* AlInP2 (P-4m2, no. 115), W at an interstitial site (W_i), growth conditions chosen to minimise the dopant's formation energy, W chemical potential -0.09 eV referenced to the element: r²SCAN with HSE06 band edges (remark: a lower state may be missing; the defect may not keep this charge in a larger cell; not checked against measurements) ΔE_f(q = -1) with the Fermi energy at the VBM 7.64 eV
* clean α-Al2O3(1-102) surface, ordered monolayer of the sulfonic acid C6H6O3S (R-SO3H → RSO3* + H*, R = phenyl, H* on a surface anion): optB88-vdW on rev-vdW-DF2 geometries (remark: this kind of calculation missed its lab check) packing density with the lower energy per molecule (2.74 vs. 4.11) 4.11 molecules/nm²
* bare GaN(10-10), etch step CF3I(g) → CF3 (on 1 Ga) + I (on 1 Ga), where the CF3 is held only through its F, with no bond from its C to the surface (CF3I breaking its C-I bond), 0.99 nm² cell: r²SCAN+rVV10 ZPE(TS) − ZPE(adsorbed reactant) -0.04 eV, change in zero-point energy from the separated reactants to the transition state -0.03 eV, zero-point contribution to the adsorption energy of the reactant 0.01 eV
* protolytic elimination of CH4 from Al(CH3)2Cl + HBr to form Al(CH3)BrCl in the gas phase: ωB97X-D3(BJ) entropy change from separated reactants to the transition state on the singlet potential energy surface at 298 K and 1 bar -144.1 J/(mol K), ZPE contribution to ΔH‡ relative to the separated reactants on the singlet surface 2.0 kJ mol⁻¹
* TaC (Fm-3m, no. 225), free-standing (100) nanofilm (thickness 1.79 nm), 8-atomic-layer film with current flowing along [001] at 300 K: PBEsol on rescaled r²SCAN geometries (remark: not checked against measurements) ballistic conductance per unit width at E − E_F = -0.2 eV 20.3 G₀/nm, ballistic conductance per unit width at E − E_F = -0.1 eV 20.9 G₀/nm, ballistic conductance per unit width at E − E_F = +0.1 eV 22.6 G₀/nm, ballistic conductance per unit width at E − E_F = +0.2 eV 23.3 G₀/nm
* Bi_Mo in free-standing monolayer 2H-MoTe2: r²SCAN+rVV10 + SOC (remark: such values missed their lab check) (+/0) donor level above the valence band -0.04 eV, (+/0) donor level below the conduction band 1.07 eV, (+1/0) charge transition level relative to the vacuum level -4.98 eV, (0/-) acceptor level above the valence band 0.58 eV, (0/-) acceptor level below the conduction band 0.46 eV, (0/-1) charge transition level relative to the vacuum level -4.37 eV
* the aqueous cleavage of the Si-C bond of SiF3-CF3 (a cluster model of a low-k film, as made or after a plasma) by F⁻, 3 further explicit waters, etchant at 1 mol/L, associative path: PBE0-D3(BJ)/SMD//B3LYP-D4 (remark: this method missed its lab check; the change with temperature is unreliable) decadic logarithm of the Eyring–Polanyi rate per bond in s⁻¹ at 80 °C with etchant at 1 mol dm⁻³ -4.0
* Ga-Zn-O in the amorphous phase (Ga:Zn at. ratio 1:5), O atom (bonded to 1 Ga and 2 Zn at 1.79 to 1.95 Å), pristine, quenched model 7: r²SCAN with semicore states (remark: such values missed their lab check; a learned potential made the glass; the sign means little, as η is near 1) ¹⁷O quadrupolar coupling constant C_Q -3.76 MHz
* O interstitial defect in the vicinity of the orthorhombic HfO2(100)/a-SiO2 interface, 5.6 Å into the orthorhombic HfO2 from interface 2, bonded to 3 Hf + 1 O at charge 0, bonded to 3 Hf at charge -2: HISS (remark: one site in one model; shallow levels aren't counted) lowest-formation-energy charge state at the VBM of orthorhombic HfO2 0.00 e, stable charge q for E_F at the CBM of orthorhombic HfO2 -2 e
* bare m-ZrO2(001) + 2.8 HCl(ads)/nm² in a rearranged geometry, reaction HCl(g) → HCl(surface, split or whole), 1.07 nm^2 surface supercell: rev-vdW-DF2//r²SCAN+rVV10 (remark: not checked against measurements; a rebuilt layer, which a real surface needn't reach) integral reaction energy at this coverage, averaged from zero coverage -1.91 eV, average reaction energy from 0.9 per nm² to this coverage -1.58 eV
* rhombohedral TiBaO3, Si-on-O substitution (Si_O): DD-RSH-CAM (remark: this charge state isn't settled) shortest Si–O bond length, q = +6 1.66 Å, distance of the Si atom from the lattice site, charge +6 1.95 Å, shortest Si–O bond length, q = +4 1.62 Å, distance of the Si atom from the lattice site, charge +4 1.57 Å, shortest Si–O bond length, q = +2 1.69 Å, distance of the Si atom from the lattice site, charge +2 1.13 Å
* 2H-stacked MoS2 (P63/mmc) in which vanadium substitutes for 3.12% of the molybdenum atoms (impurity density 5.8×10²⁰ cm⁻³), layered bulk, periodic dopants (q = 0), undoped r2SCAN+rVV10 cell, w/o SOC: r²SCAN on r²SCAN+rVV10 geometries (remark: not checked against measurements) number of free holes per dopant atom 1
* In2O3 in the amorphous phase, In atom (bonded to 6 O at 2.12 to 2.33 Å), pristine, quenched model 7: LAK on r²SCAN geometries (remark: such values missed their lab check, which had only other elements; a learned potential made the glass) ¹¹⁵In quadrupolar coupling constant C_Q -231 MHz
* free-standing (101) slab of tetragonal (P42/nmc) ZrO2 with 6 cation layers, hkl for a 3.6 × 3.6 × 5.2 Å cell, adsorbate-free, 2 Zr → Sc substitution + 1 O vacancy per 45 Å² cell, Sc in cation layer 2 (surface = 1): r²SCAN+rVV10 (remark: not checked against measurements; the doped film is only metastable) mean effective coordination number (ECoN) of Sc 6.55, average nearest-neighbor bond length of Sc 2.187 Å, average Bader charge of Sc 2.14 e, shortest Sc–Sc distance 3.63 Å, min. V_O–Sc spacing 4.13 Å, mean bond-vector change far from the dopant atoms 0.02 Å
* ZnO, In–Na defect pair (In_Zn–Na_Zn), charge 0, atom: In with 4 O at 2.02 to 2.09 Å, part of the defect: r²SCAN ΔSCF (remark: such values missed their lab check, which had only other elements) In 3d core-level shift with respect to In_Zn in the +1 charge state -0.50 eV, initial-state In 3d binding-energy shift with respect to the In_Zn defect with charge +1 -0.51 eV, final-state relaxation contribution to the In 3d BE shift (reference: In on the Zn sublattice at charge +1) 0.01 eV
* 4H-SiC, complex formed by a Cl-on-C substitution and a vanadium-on-Si substitution, 4H polytype, charge -1, spin 3/2, on the hexagonal site of C and the hexagonal site of Si, about Cs symmetry, nucleus: C with 3 Si at 1.83 to 1.84 Å and 1 V at 1.99 Å, 1.99 Å from the atom with the most spin, mean of 3 alike: HSE06 principal ¹³C hyperfine coupling constant of smallest magnitude -7.56 MHz, A(¹³C) principal value (second largest in magnitude) -8.93 MHz, ¹³C hyperfine tensor eigenvalue with the largest absolute value -10.4 MHz, core spin-polarisation contribution to the ¹³C Fermi contact term 1.57 MHz